Simulation summary

Compound  Symmetry  Case  Theory  Remark  Result
amorphous In-Ga-Zn oxide (In:Ga:Zn = 3:1:1)  -  In atom (neighbours O at 2.10, 2.11, 2.28 and 2.29 Å; nearest metal Ga at 3.21 Å; 2.12 Å from the defect) with the most spin in its sphere at an O vacancy (charge +1; the missing O was bonded to 4 In; nearest metals In at 2.1 Å, In at 2.2 Å, In at 2.6 Å, In at 2.6 Å and In at 3.7 Å)  DFT-r2SCAN  not checked against measurements; a learned potential made the glass; it may ionize in a larger cell; this method's Ga and In couplings were 30 to 70% too small in two measured radicals; the isotropic part lacks core polarization; this form is never the stable one in HSE06  isotropic hyperfine interaction with the indium-115 nucleus 2256 MHz; principal hyperfine parameter Aii of ¹¹⁵In (smallest in magnitude) 2205 MHz; intermediate-magnitude principal value of the ¹¹⁵In hyperfine tensor 2212 MHz; principal ¹¹⁵In hyperfine coupling constant of greatest magnitude 2351 MHz
InGaZnO4  P2/m  Si on Ga's site next to a vacancy of In, Ga and Zn ordered in rows, charge -1, spin 1/2, on the In site with 6 O at a mean 2.19 Å, about C1 symmetry, nucleus: O with 1 Zn at 2.02 Å and 2 In at 2.24 Å, with the most spin  DD-PBE0 on HSE06 geometries  -  ¹⁷O hyperfine coupling (Axx + Ayy + Azz)/3 -50.3 MHz; anisotropic ¹⁷O hyperfine coupling constant b (A∥ = a + 2b) -133 MHz; nuclear quadrupole coupling constant of ¹⁷O -14.6 MHz; Voronoi spin population of the atom 0.928 electrons
free-standing Hf0.5Zr0.5O2 slab (parent phase: monoclinic P21/c, orientation: (111), cation layers: 5)  -  Hf and Zr planes interleaved one by one, +1.5% applied biaxial strain, both faces bare  r2SCAN+rVV10  not checked against measurements  surface energy (mean of both faces, relative to the equally strained crystal) 1.69 J m-2; energy difference ΔE relative to the undeformed monoclinic (P21/c) bulk crystal 548.2 meV per cation; E_bulk(parent crystal, same strain) − E_bulk(monoclinic P21/c, unstrained) 15.5 meV per cation; vacuum-level difference ΔE_vac between the two sides (absolute value) 0.00 eV
coherent In0.5Ga0.5As/InP(001) heterostructure with no strain relaxation in In0.5Ga0.5As  -  the stack's interface 2  DFT-HSE06  the alloy is an ordered stand-in; not checked against measurements  conduction band offset (CBM of InP less that of In0.5Ga0.5As) 0.34 eV
N dopant at the O site of amorphous In-Zn-O with cation ratio In:Zn = 1:1  -  O site, d(In–O) = 2.08, 2.12, 2.15 Å in the defect-free cell, EF = E_CBM, chemical potentials from ½N2 and ½O2  DFT-r2SCAN  a learned potential made the glass; not checked against measurements, and a related check on crystals missed; one site in one model; may include the glass's own relaxation  formation energy at charge -1 4.31 eV
bare monoclinic-phase HfO2 (001) substrate  -  O atom (in ClMoO2; bonded to Mo) of reacted MoO2Cl2 (split into ClMoO2 (on Hf and O) and Cl (on Hf)), coverage 0.95 × 10¹⁴ cm⁻²  r2SCAN ΔSCF on r2SCAN+rVV10 geometries  not checked against measurements; the surface is metastable, as it has a lower form; other products may be lower  O 1s core-level shift (CLS) from the line of O bound to Mo in gas-phase MoO2Cl2 -2.02 eV; initial-state component of the O 1s binding energy shift with respect to O bound to Mo in gaseous MoO2Cl2 -0.57 eV; final-state relaxation contribution to the O 1s chemical shift from oxygen bonded to molybdenum in the free MoO2Cl2 molecule -1.45 eV
N in place of one Ti atom 4.2 Å below the Si-terminated C49-TiSi2(021) surface  -  axes a < c < b, N relaxes off the site  rev-vdW-DF2  the real surface would probably be partly covered by its own adatoms  z(N) − z(top atoms of clean surface) -2.80 Å; N displacement from the ideal lattice site 1.73 Å; distance from the nitrogen atom to its nearest silicon neighbor 1.79 Å; distance from the nitrogen atom to its nearest titanium neighbor 2.08 Å; QTAIM charge of N -2.16 e; maximum atomic displacement d_max in the host 0.24 Å
4-layer stack of InSe in AbbA BccB CbbC AccA stacking  -  stacking listed bottom to top, anions in uppercase  r2SCAN+rVV10  -  perpendicular separation of neighbouring atomic planes across the gap between layers 1 and 2 from the bottom 3.121 Å; perpendicular separation of neighbouring atomic planes across the gap between layers 2 and 3 from the bottom 3.163 Å; perpendicular separation of neighbouring atomic planes across the gap between layers 3 and 4 from the bottom 3.121 Å
gas-phase reaction PCl2(OiPr) → PCl2 + OiPr  -  -  CCSD(T)//PBE0-D3(BJ)  not checked against measurements  bond dissociation enthalpy (BDE) at 298 K 377.6 kJ/mol
reaction Ru(Cp)* → Ru(cyclo[CCHCHCHCH])* + H* on Ru(0001) precovered with 3.9 O per nm²  -  slab cell with a surface area of 1.02 nm²  optB88-vdW//rev-vdW-DF2  this method puts whole depositions too far uphill  reaction energy at infinite separation of the adsorbed species 0.72 eV
H/Si0.5Ge0.5(100)-(2×1) with two H per dimer, one on each atom  -  Cl atom (bonded to Zr; one of 4 alike) of intact adsorbed ZrCl4, coverage 0.82 × 10¹⁴ cm⁻²  PBEsol ΔSCF on r2SCAN+rVV10 geometries  not checked against measurements; one random arrangement of the alloy  Cl 2p3/2 core-level shift (CLS) from the line of Cl bound to Zr in gas-phase ZrCl4 -1.84 eV
a-Al2O3 between two TaN(001) contacts (4.8 extra O/nm²)  -  added O atom (bonded to 4 Ta at 2.02 to 2.05 Å; 3.3 Å into the electrode from the electrode's outer plane) at interstitial O (3.3 Å into the electrode from the electrode's outer plane) in a stack  LAK ΔSCF on r2SCAN geometries  atoms' shifts narrowly missed their lab check; one small model of the interface; the stack has a lower, rebuilt form; includes a wider rearrangement of the stack; the shift's zero is unsure by a few tenths of an eV; includes this model's interface dipole  O 1s binding energy minus its average over sites 3 to 5.5 Å from the metal in amorphous Al2O3 without the defect -0.96 eV
CH3O on Al-terminated theta-CuAl2(001)  -  slab cell with a surface area of 1.46 nm²  rev-vdW-DF2  not checked against measurements; the surface itself rearranges; at best metastable in rev-vdW-DF2  adsorbate formation energy, averaged over all adsorbates at 8.9/nm², with respect to CH4(g), H2O(g) and H2(g) -0.28 eV
bare Ge(001)-2×1 surface  -  reaction Ge2H6(g) → Ge2H5* + H* (dissociative adsorption) at the two atoms of one dimer (bare Ge and bare Ge), in-plane supercell area 2.56 nm²  r2SCAN+rVV10  -  R(Ge-Ge) in the transition-state geometry, new bond 2.95 Å; TS distance between the H and Ge atoms that become bonded 1.69 Å; d(Ge–H) at the TS (bond cleaved) 1.82 Å; lower bound on ν_imag at the transition state 241 cm^-1
the reaction Ti(NH2)F* + H* → Ti(NH2)* + HF* on N/Ti-terminated TiN(100)  -  -  harmonic transition-state theory on optB88-vdW//rev-vdW-DF2  the same calculation in rev-vdW-DF2 missed its lab check on barriers; freeing the products takes more than this barrier; a much lower path may exist; a reactant or product has no intact minimum  200 °C forward rate constant per site at unit coverages, log10(k/s⁻¹) -16.1; 300 °C forward rate constant per site at unit coverages, log10(k/s⁻¹) -11.0; 400 °C forward rate constant per site at unit coverages, log10(k/s⁻¹) -7.4
amorphous In-Ga-Zn oxide (In:Ga:Zn = 2:1:1)  -  O atom (neighbours Ga at 1.83 Å (which has 4 O), Ga at 1.92 Å (4 O), Zn at 2.02 Å (4 O), Zn at 2.03 Å (4 O); 2.63 Å from the defect) at an O vacancy holding two H (charge 0; as two H on metals; the missing O was bonded to 2 Ga and 1 Zn; nearest metals Ga at 1.9 Å, Zn at 1.9 Å, Ga at 2.2 Å, Ga at 2.8 Å and In at 3.6 Å)  HSE06 ΔSCF on r2SCAN geometries  not checked against measurements; a learned potential made the glass; includes a lasting rearrangement of the glass  XPS chemical shift ΔEb of the O 1s level relative to its mean in the defect-free film 0.16 eV
α-Al2O3  -  Pd substitutional on Al (PdAl), net magnetization 0 μB (q = +1), 1 μB (q = 0)  HISS + one-dimensional multiphonon theory with HSE06 coupling  the carrier changes its orbital on the way; such values missed their lab check badly, and real capture can be far faster  hole capture cross section by direct multiphonon emission at room temperature for the defect in charge state 0 2.7e-22 cm²
F atom elimination from gaseous CF3CH=CF2 upon electron capture to leave the CF2CHCF2⁻ anion  -  parent molecule: 1,1,3,3,3-pentafluoropropene  B2GP-PLYP-D3(BJ)//ωB97X-D3(BJ)  not checked against measurements  thermochemical onset at 0 K 4.02 eV
S at the Σ17 (410)[001] symmetric tilt grain boundary in fcc Cu  -  one solute atom per 0.79 nm²  DFT-r2SCAN  only its sign was checked against measurements  Rice-Wang embrittlement energy per solute atom, signed negative for embrittlers and positive for cohesion enhancers, solute at its lowest-energy site on either fracture surface -1.77 eV; change in work of separation per unit area (solute at its most stable site on either fracture surface) -0.36 J m-2
single Mn atom on freestanding 1H-WS2 monolayer with one S vacancy in the top S layer  -  landing site for approach from below  r2SCAN+rVV10  -  atoms-in-molecules (AIM) charge on Mn 0.79 e; Hirshfeld magnetic moment of Mn 5.43 μ_B; net spin moment 5 μ_B; distance of closest approach between Mn and S atoms 2.55 Å
macedonite (PbTiO3)  -  C interstitial defect (C_i), chemical potentials referenced to the elemental phases  rev-vdW-DF2 with HSE06 band edges  a lower state may be missing; not checked against measurements  energy of defect formation with the Fermi level at the gap centre 2.97 eV; stable charge state q at midgap EF 4 e
β-Ga2O3  C2/m  Fe substitutional on Ga (FeGa), charge +1, spin 2, on the Ga site with 6 O at a mean 2.00 Å, about C1 symmetry, nucleus: O with 1 Fe at 1.87 Å and 2 Ga at 1.88 Å, 1.87 Å from the atom with the most spin  r2SCAN on HSE06 geometries  the ground state is unsure; in a test radical the isotropic part was over 25% off the all-electron value  ¹⁷O hyperfine coupling (Axx + Ayy + Azz)/3 -9.15 MHz; anisotropic ¹⁷O hyperfine coupling constant b (A∥ = a + 2b) -2.94 MHz
beta-Si3N4  -  Ti-C pair (TiSi–CSi), charge +1, C1 symmetry, local vibrational mode: the highest of 2, mainly a stretch of N-C  DFT-r2SCAN  -  mode kinetic energy fraction on the defect C 0.64; normalized kinetic energy distribution (KED) weight in the mode for a neighboring N atom 1.36 Å away from the defect's C 0.23; proportion of the vibrational mode's kinetic energy carried by an N neighbour 1.39 Å away from the C of the defect (greater share of 2 such neighbours) 0.03; proportion of the vibrational mode's kinetic energy carried by an N neighbour 1.39 Å away from the C of the defect (lesser share of 2 such neighbours) 0.03; angle between the c axis and the displacement of the defect C atom 35 degrees
metathesis reaction GeCl4 + SiH2I2 → GeCl3I + SiH2ClI in the gas phase  -  -  r2SCAN-D4//ωB97X-D3(BJ)  not checked against measurements  activation enthalpy ΔH‡ at 298 K for the singlet pathway from isolated reactants 136.6 kJ/mol
chlorine adatom on nickel (111)  -  -  RPBE  -  adatom–Ni bond length (shortest) at the most stable site 2.32 Å; elevation above the unadsorbed surface's outermost atom at the energetically lowest site 1.83 Å; atoms-in-molecules (AIM) charge at the lowest-energy site -0.49 e; magnitude of the adatom's Hirshfeld magnetic moment (spin only) at the lowest-energy site 0.07 μ_B; ΔE(hcp − fcc) 0.052 eV
the reaction MoOF* → MoF* + O* on Mo(111)  -  -  RPBE//rev-vdW-DF2  -  activation energy from the adsorbed reactant 0.75 eV
bare Ir(111)  -  reaction NMe2* → MeN=CH2* + H* (ligand's decomposition on a metal; following HNMe2 → NMe2* + H), 1.02 nm² cell  RPBE//r2SCAN+rVV10  not checked against measurements  ΔrE -0.21 eV; ΔE_rxn, product at the best site found -0.30 eV
shorted metal-ferroelectric-metal structure of Pca2_1 Hf0.5Zr0.5O2(111) with Ru(0001) as top and bottom electrodes  -  6 cation planes thick, ordered alloy, hcp Ru strained to fit the film, abrupt single-domain model, polarization counted from cubic fluorite, with 1 O added for each outermost cation at its top interface, polarized toward the top interface  r2SCAN+rVV10  not checked against measurements  out-of-plane polarization at the film center normalized to the bulk value 124 %
Cl on O's site in amorphous Ga-Zn oxide (Ga:Zn = 1:1)  -  at an O site originally bonded to Ga at 1.84 Å, Ga at 1.86 Å, Zn at 1.94 Å, Fermi level at the conduction band minimum, against ½Cl2 and ½O2  DD-PBE0  a learned potential made the glass; not checked against measurements; one site in one model; includes a lasting rearrangement of the glass  formation energy at charge -1 2.48 eV
the gas-phase addition MoO2Cl2 + Si2H6 → MoO(SiH3O)(SiH3)Cl2  -  -  PW6B95-D3(BJ)//ωB97X-D3(BJ)  not checked against measurements  activation enthalpy ΔH‡ at 298 K for the singlet pathway from isolated reactants 112.8 kJ/mol
gaseous Ta(NH2)3  -  name: triamidotantalum  r2SCAN-D4//ωB97X-D3(BJ)  not checked against measurements  vertical ionization energy 5.61 eV; adiabatic ionization energy (AIE) 5.33 eV
4H-SiC  P6_3mc  O-B pair (OC–BC), lowest-energy configuration for each charge state  DFT-HSE06  its two charges lie on unlike sites or axes; not checked against measurements  acceptor ionization energy (0/-1) 2.58 eV; pressure coefficient of the (0/-1) charge transition level with respect to the valence band edge 8 meV/GPa; pressure coefficient of the depth of the (0/-1) charge transition level below the conduction band edge -6 meV/GPa